First-principles data

crystal & system & theory & remark & Ta 4f7/2 core-level shift with respect to the substrate line [eV] & initial-state contribution to the Ta 4f7/2 core-level shift relative to the substrate peak [eV] & Ta 4f7/2 core-level shift from the substrate line (final-state part only) [eV] \\
\hline
distorted, bare (100) slab of cubic TaN & surface Ta atom (bonded to 5 N, and to O of the adsorbate; 0.2 Å below the adsorbate-free surface's top heavy atom) beside intact adsorbed MoOCl4, surface coverage 0.65 nm⁻² & r2SCAN ΔSCF on r2SCAN+rVV10 geometries & its lab check passed, but had no case like this; the thin slab distorts; the surface is metastable, as it has a lower form; partly dissociated, with a bond stretched by over 18%; the slab is probably too thin, so it may be 0.4 eV off; at best metastable, as a reacted form is lower & 0.25 & -0.31 & 0.56 \\